First-principles data

An O atom (neighbours Zn at 1.93 Å (which has 3 O), Zn at 2.02 Å (4 O), In at 2.10 Å (5 O), In at 2.25 Å (6 O); 2.25 Å from the defect) at an O vacancy (charge +2; the missing O was bonded to 1 In and 3 Zn; nearest metals Zn at 1.9 Å, Zn at 2.1 Å, In at 2.6 Å, Zn at 2.9 Å and Ga at 3.3 Å) in InGaZnO4 quenched into the amorphous state at 270 K ps⁻¹ was studied in HSE06 on r²SCAN geometries (remark: such values missed their lab check; a learned potential made the glass; includes a lasting rearrangement of the glass), where its ¹⁷O quadrupolar coupling constant C_Q equals 2.81 MHz and its asymmetry parameter η of the electric field gradient tensor equals 0.60.

Within transition-state theory on r²SCAN+rVV10, the reaction O-H* + Ru(EtCp)(NC4H4) → O-Ru(EtCp)* + pyrrole (Ru(EtCp)(NC4H4) = (ethylcyclopentadienyl)(pyrrolyl)ruthenium) at a full inhibitor layer of bis(dimethylamino)dimethylsilane (bound by SiMe2(NMe2)2 + H* → SiC4H12N* + C2H7N; 2.1 per nm²) on a-SiO2 with a surface OH coverage of 4.1 per nm² (in-plane cell area 1.45 nm², pressure of the gas 10 Pa) (remark: not checked against measurements; one patch of a glass that a learned potential made; the slab has a lower form; with estimated vibrations) is found to have an Arrhenius activation energy for desorption of the gaseous product at 250 °C of 0.80 eV, a log10 A (s⁻¹) for desorption of the gaseous product at 250 °C of 17.7 and a log10 k_des (k_des in s⁻¹) for the gaseous product at 250 °C of 10.0.

The reaction O-H* + Hf(NMe2)4 → O-Hf(NMe2)3* + HNMe2 (Hf(NMe2)4 = tetrakis(dimethylamido)hafnium) at a full inhibitor layer of ethanol (bound by EtOH + OH* → C2H5O* + H2O; 5.9 per nm²) on a-HfO2 with a surface OH coverage of 6.7 per nm² (in-plane cell area 1.19 nm², pressure of the gas 10 Pa) was studied in transition-state theory on r²SCAN+rVV10 (remark: not checked against measurements; a lower path may exist; from a constrained structure, not a true saddle; one patch of a glass that a learned potential made; the final products' energy is unknown; with estimated vibrations), where its log10 of the net rate per site in s⁻¹ at 150 °C, for this reaction in the absence of competing ones equals -45.4, its log10 of the net rate per site in s⁻¹ at 250 °C, for this reaction in the absence of competing ones equals -37.7 and its log10 of the net rate per site in s⁻¹ at 350 °C, for this reaction in the absence of competing ones equals -32.5.